DFT results

amorphous Ga2O3, O atom (bonded to 3 Ga; 3.80 Å from the defect) at interstitial H (charge -1; as H on metal; nearest metals Ga at 1.5 Å, Ga at 2.6 Å, Ga at 2.6 Å, Ga at 2.7 Å and Ga at 3.4 Å); LAK on r2SCAN geometries (remark: such values missed their lab check; a learned potential made the glass; usually not the lowest form at this charge); quadrupole coupling C_Q of ¹⁷O 2.62 MHz
amorphous phase of In-Ga-Zn-O with 3:1:1 cation stoichiometry, O atom (bonded to 4 In at 2.23 to 2.30 Å), defect-free, melt-quenched sample 7; r²SCAN (remark: such values missed their lab check; a learned potential made the glass); quadrupole coupling C_Q of ¹⁷O 2.55 MHz; field-gradient asymmetry η 0.56
amorphous Ga-Zn-O with Ga:Zn = 1:5, O atom (bonded to 3 Zn; 3.26 Å from the defect) at an O vacancy holding one H (charge +1; as H on metal; the missing O was bonded to 5 Zn; nearest metals Zn at 1.9 Å, Zn at 2.3 Å, Zn at 2.3 Å, Zn at 2.4 Å and Zn at 2.7 Å); HSE06 on r2SCAN geometries (remark: such values missed their lab check; a learned potential made the glass); quadrupole coupling C_Q of ¹⁷O 3.90 MHz
amorphous In-Ga-O with In:Ga = 1:5, O atom (bonded to 3 Ga; 3.87 Å from the defect) at interstitial H (charge -1; as H on metal; nearest metals Ga at 1.5 Å, Ga at 2.7 Å, Ga at 2.8 Å, Ga at 2.9 Å and Ga at 3.1 Å); LAK on r2SCAN geometries (remark: such values missed their lab check; a learned potential made the glass; usually not the lowest form at this charge); quadrupole coupling C_Q of ¹⁷O 5.09 MHz
amorphous phase of In-Ga-Zn-O with 3:2:1 cation stoichiometry, O atom (bonded to 1 In and 2 Ga; to 2 In and 2 Ga without the defect; 2.42 Å from the defect) at an O vacancy holding two H (charge 0; as two H on metals; the missing O was bonded to 3 In and 1 Ga; nearest metals In at 2.1 Å, Ga at 2.2 Å, In at 2.4 Å, In at 2.4 Å and Ga at 3.7 Å); HSE06 on r2SCAN geometries (remark: such values missed their lab check; a learned potential made the glass; the sign means little, as η is near 1); quadrupole coupling C_Q of ¹⁷O -3.56 MHz
amorphous phase of In-Ga-Zn-O with 1:2:1 cation stoichiometry, O atom (bonded to 1 In, 1 Ga and 2 Zn; to 1 In, 1 Ga and 1 Zn without the defect; 2.92 Å from the defect) at an O vacancy holding two H (charge +2; as one H on metal and a hydroxyl; the missing O was bonded to 2 Ga and 1 Zn; nearest metals Ga at 1.6 Å, Zn at 2.7 Å, Ga at 2.8 Å, Ga at 2.8 Å and Ga at 3.1 Å); r²SCAN (remark: such values missed their lab check; a learned potential made the glass); quadrupole coupling C_Q of ¹⁷O -2.75 MHz; field-gradient asymmetry η 0.36
amorphous phase of In-Ga-Zn-O with 2:1:3 cation stoichiometry, O atom (bonded to 1 In and 2 Zn; to 1 In and 3 Zn without the defect; 2.70 Å from the defect) at interstitial H (charge -1; as H on metal; nearest metals Zn at 1.6 Å, Zn at 1.7 Å, Zn at 2.8 Å, Zn at 2.8 Å and Ga at 3.0 Å); r²SCAN (remark: such values missed their lab check; a learned potential made the glass; usually not the lowest form at this charge); quadrupole coupling C_Q of ¹⁷O 3.94 MHz; field-gradient asymmetry η 0.22
amorphous In-Ga-Zn oxide (In:Ga:Zn = 1:3:6), O atom (bonded to 2 Ga and 1 Zn at 1.81 to 2.04 Å), defect-free, quenched sample 7; HSE06 on r2SCAN geometries (remark: such values missed their lab check; a learned potential made the glass; the sign means little, as η is near 1); quadrupole coupling C_Q of ¹⁷O 4.69 MHz
amorphous Ga-Zn-O with Ga:Zn = 2:1, O atom (bonded to 2 Ga and 1 Zn at 1.81 to 1.98 Å), defect-free, melt-quenched sample 7; r²SCAN (remark: such values missed their lab check; a learned potential made the glass); quadrupole coupling C_Q of ¹⁷O 5.42 MHz; field-gradient asymmetry η 0.34
amorphous Ga-Zn-O with Ga:Zn = 1:1, O atom (bonded to 2 Ga and 2 Zn; to 1 Ga and 2 Zn without the defect; 2.84 Å from the defect) at an O vacancy holding one H (charge +1; as H on metal; the missing O was bonded to 3 Ga; nearest metals Ga at 1.9 Å, Ga at 2.4 Å, Ga at 2.8 Å, Zn at 2.9 Å and Zn at 3.4 Å); HSE06 on r2SCAN geometries (remark: such values missed their lab check; a learned potential made the glass; the sign means little, as η is near 1); quadrupole coupling C_Q of ¹⁷O 1.38 MHz
amorphous phase of In-Ga-Zn-O with 4:1:1 cation stoichiometry, O atom (bonded to 3 In and 1 Zn at 1.98 to 2.37 Å), defect-free, melt-quenched sample 5; r²SCAN (remark: such values missed their lab check; a learned potential made the glass); quadrupole coupling C_Q of ¹⁷O 1.40 MHz; field-gradient asymmetry η 0.79
amorphous In-Zn-O with In:Zn = 2:1, O atom (bonded to 3 In and 1 Zn; 2.77 Å from the defect) at an O vacancy (charge +2; the missing O was bonded to 3 In; nearest metals In at 2.3 Å, In at 2.7 Å, In at 2.8 Å, Zn at 2.9 Å and Zn at 3.0 Å); HSE06 on r2SCAN geometries (remark: such values missed their lab check; a learned potential made the glass; includes a lasting rearrangement of the glass); quadrupole coupling C_Q of ¹⁷O 1.86 MHz
amorphous phase of In-Ga-Zn-O with 2:1:2 cation stoichiometry, O atom (bonded to 1 Ga and 3 Zn at 1.91 to 2.06 Å), defect-free, melt-quenched sample 5; HSE06 on r2SCAN geometries (remark: such values missed their lab check; a learned potential made the glass; the sign means little, as η is near 1); quadrupole coupling C_Q of ¹⁷O 3.30 MHz
amorphous In-Ga-O with In:Ga = 2:1, O atom (bonded to 3 In and 1 Ga; 2.97 Å from the defect) at an O vacancy (charge +2; the missing O was bonded to 2 In and 1 Ga; nearest metals Ga at 2.0 Å, In at 2.0 Å, In at 2.5 Å, In at 3.4 Å and In at 3.4 Å); LAK on r2SCAN geometries (remark: such values missed their lab check; a learned potential made the glass); quadrupole coupling C_Q of ¹⁷O 2.40 MHz
amorphous In-Ga oxide (In:Ga = 1:1), O atom (bonded to 2 In and 1 Ga; 3.04 Å from the defect) at two interstitial H from a split H2 (charge 0; as one H on metal and a hydroxyl; the metals nearest to either H are In at 1.8 Å, Ga at 2.3 Å, In at 2.7 Å, In at 2.7 Å and In at 2.8 Å); r²SCAN (remark: such values missed their lab check; a learned potential made the glass); quadrupole coupling C_Q of ¹⁷O 5.22 MHz; field-gradient asymmetry η 0.24
amorphous Ga-Zn-O with Ga:Zn = 5:1, O atom (bonded to 3 Ga; 3.45 Å from the defect) at an O vacancy (charge +2; the missing O was bonded to 4 Ga; nearest metals Ga at 2.0 Å, Ga at 2.1 Å, Ga at 2.3 Å, Ga at 2.4 Å and Ga at 3.6 Å); HSE06 on r2SCAN geometries (remark: such values missed their lab check; a learned potential made the glass); quadrupole coupling C_Q of ¹⁷O 5.60 MHz
amorphous phase of In-Ga-Zn-O with 1:1:4 cation stoichiometry, O atom (bonded to 4 Zn at 1.94 to 1.99 Å), defect-free, melt-quenched sample 6; HSE06 on r2SCAN geometries (remark: such values missed their lab check; a learned potential made the glass; the sign means little, as η is near 1); quadrupole coupling C_Q of ¹⁷O -2.07 MHz
amorphous In-Zn-O with In:Zn = 1:3, O atom (bonded to 4 Zn; 3.72 Å from the defect) at interstitial H (charge +1; as a hydroxyl; nearest metals Zn at 2.3 Å, Zn at 2.4 Å, Zn at 2.5 Å, Zn at 2.8 Å and In at 3.3 Å); HSE06 on r2SCAN geometries (remark: such values missed their lab check; a learned potential made the glass; includes a lasting rearrangement of the glass); quadrupole coupling C_Q of ¹⁷O -1.50 MHz
amorphous phase of In-Ga-Zn-O with 1:4:1 cation stoichiometry, O atom (bonded to 1 Ga and 2 Zn; 2.65 Å from the defect) at interstitial H (charge -1; as H on metal; nearest metals Zn at 1.7 Å, Zn at 1.7 Å, Ga at 2.6 Å, Ga at 3.1 Å and In at 3.3 Å); LAK on r2SCAN geometries (remark: such values missed their lab check; a learned potential made the glass; usually not the lowest form at this charge); quadrupole coupling C_Q of ¹⁷O -4.38 MHz
amorphous In-Zn oxide (In:Zn = 1:1), O atom (bonded to 1 In and 3 Zn; 2.77 Å from the defect) at interstitial H (charge -1; as H on metal; nearest metals Zn at 1.7 Å, Zn at 1.8 Å, Zn at 2.8 Å, Zn at 3.1 Å and In at 3.5 Å); r²SCAN (remark: such values missed their lab check; a learned potential made the glass; usually not the lowest form at this charge); quadrupole coupling C_Q of ¹⁷O -1.87 MHz; field-gradient asymmetry η 0.35
amorphous phase of In-Ga-Zn-O with 1:3:2 cation stoichiometry, O atom (bonded to 1 In and 2 Ga; 2.96 Å from the defect) at interstitial H (charge -1; as H on metal; nearest metals In at 1.9 Å, Ga at 1.9 Å, Zn at 2.0 Å, Ga at 3.1 Å and Ga at 3.3 Å); r²SCAN (remark: such values missed their lab check; a learned potential made the glass; usually not the lowest form at this charge); quadrupole coupling C_Q of ¹⁷O -2.35 MHz; field-gradient asymmetry η 0.82
amorphous In-Ga-O with In:Ga = 3:1, O atom (bonded to 3 In and 1 Ga; to 3 In without the defect; 2.47 Å from the defect) at an O vacancy with one H 2.6 Å away (charge -1; as H on metal; the missing O was bonded to 3 In; the metals nearest to the vacant site are In at 1.6 Å, In at 2.2 Å, In at 2.5 Å, In at 2.8 Å and Ga at 3.0 Å); r²SCAN (remark: such values missed their lab check; a learned potential made the glass; it may ionize in a larger cell; metals trap two of the electrons, and in HSE06 such forms are almost never as stable as charge +1); quadrupole coupling C_Q of ¹⁷O 2.43 MHz; field-gradient asymmetry η 0.75
a-In2O3, O atom (bonded to 4 In at 2.13 to 2.19 Å), defect-free, melt-quenched sample 5; HSE06 on r2SCAN geometries (remark: such values missed their lab check; a learned potential made the glass); quadrupole coupling C_Q of ¹⁷O -0.83 MHz
amorphous phase of In-Ga-Zn-O with 2:3:1 cation stoichiometry, O atom (bonded to 2 In, 1 Ga and 1 Zn at 1.86 to 2.39 Å), defect-free, melt-quenched sample 4; r²SCAN (remark: such values missed their lab check; a learned potential made the glass); quadrupole coupling C_Q of ¹⁷O 3.53 MHz; field-gradient asymmetry η 0.73
amorphous In-Ga-O with In:Ga = 1:2, O atom (bonded to 1 In and 2 Ga at 1.83 to 2.10 Å), defect-free, melt-quenched sample 4; HSE06 on r2SCAN geometries (remark: such values missed their lab check; a learned potential made the glass); quadrupole coupling C_Q of ¹⁷O 6.16 MHz
amorphous In-Zn-O with In:Zn = 1:2, O atom (bonded to 1 In and 3 Zn; 3.25 Å from the defect) at an O vacancy with two H 4.3 Å away (charge 0; as two H on metals; the missing O was bonded to 4 In; the metals nearest to the vacant site are In at 2.2 Å, In at 2.7 Å, In at 2.7 Å, In at 2.9 Å and Zn at 3.0 Å); r²SCAN (remark: such values missed their lab check; a learned potential made the glass; includes a lasting rearrangement of the glass); quadrupole coupling C_Q of ¹⁷O -2.59 MHz; field-gradient asymmetry η 0.49
low-density a-InGaZnO4 model with ρ = 4.75 g·cm⁻³, O atom (bonded to 1 In and 2 Zn; 2.04 Å from the defect) at an O vacancy (charge +2; the missing O was bonded to 1 In and 3 Zn; nearest metals Zn at 2.0 Å, Zn at 2.5 Å, In at 2.5 Å, Zn at 2.9 Å and Zn at 3.2 Å); r²SCAN (remark: such values missed their lab check; a learned potential made the glass); quadrupole coupling C_Q of ¹⁷O 4.91 MHz; field-gradient asymmetry η 0.70
amorphous phase of In-Ga-Zn-O with 5:1:3 cation stoichiometry, O atom (bonded to 3 In and 1 Zn; 2.97 Å from the defect) at an O vacancy (charge 0; the missing O was bonded to 2 In and 2 Zn; nearest metals Zn at 1.5 Å, In at 1.9 Å, In at 2.0 Å, Zn at 2.9 Å and Zn at 3.5 Å); r²SCAN (remark: such values missed their lab check; a learned potential made the glass; the structure isn't a minimum in HSE06); quadrupole coupling C_Q of ¹⁷O 2.73 MHz; field-gradient asymmetry η 0.52
amorphous Ga-Zn-O with Ga:Zn = 1:2, O atom (bonded to 1 Ga and 2 Zn; 3.94 Å from the defect) at an O vacancy (charge +2; the missing O was bonded to 1 Ga and 2 Zn; nearest metals Zn at 2.4 Å, Ga at 2.4 Å, Zn at 3.0 Å, Zn at 3.2 Å and Zn at 3.5 Å); r²SCAN (remark: such values missed their lab check; a learned potential made the glass); quadrupole coupling C_Q of ¹⁷O 4.08 MHz; field-gradient asymmetry η 0.69
amorphous phase of In-Ga-Zn-O with 3:1:2 cation stoichiometry, O atom (bonded to 3 In and 1 Zn; 3.99 Å from the defect) at an O vacancy holding two H (charge +2; as one H on metal and a hydroxyl; the missing O was bonded to 1 In and 2 Zn; nearest metals Zn at 1.9 Å, Zn at 2.0 Å, In at 2.1 Å, In at 3.3 Å and Ga at 3.4 Å); r²SCAN (remark: such values missed their lab check; a learned potential made the glass); quadrupole coupling C_Q of ¹⁷O 0.86 MHz; field-gradient asymmetry η 0.87
amorphous phase of In-Ga-Zn-O with 5:1:6 cation stoichiometry, O atom (bonded to 1 In and 3 Zn; 2.63 Å from the defect) at an O vacancy with one H 2.1 Å away (charge -1; as H on metal; the missing O was bonded to 2 In and 2 Zn; the metals nearest to the vacant site are In at 1.4 Å, Zn at 2.2 Å, Zn at 2.6 Å, Zn at 2.7 Å and In at 2.7 Å); HSE06 on r2SCAN geometries (remark: such values missed their lab check; a learned potential made the glass; the structure isn't a minimum in HSE06; it may ionize in a larger cell; metals trap two of the electrons, and in HSE06 such forms are almost never as stable as charge +1); quadrupole coupling C_Q of ¹⁷O -1.29 MHz
amorphous In-Zn oxide (In:Zn = 5:1), O atom (bonded to 3 In and 1 Zn; 3.09 Å from the defect) at an O vacancy (charge 0; the missing O was bonded to 4 In; nearest metals In at 1.9 Å, In at 2.3 Å, In at 2.5 Å, In at 2.7 Å and Zn at 3.1 Å); HSE06 on r2SCAN geometries (remark: such values missed their lab check; a learned potential made the glass; it may ionize in a larger cell); quadrupole coupling C_Q of ¹⁷O -2.15 MHz